* m-hafnium dioxide, defect pair of a Nb dopant on a Hf site and a missing O atom, O site type: 4 × Hf at mean 2.20 Å, spin polarization 1 μB at q = 0 and 2 μB at q = -1: HISS (remark: such barriers missed their lab check, and real ones can be far lower) classical capture barrier from the configuration-coordinate curves (electron capture at charge 0) 0.10 eV, Marcus capture barrier (electron capture at charge 0) 0.09 eV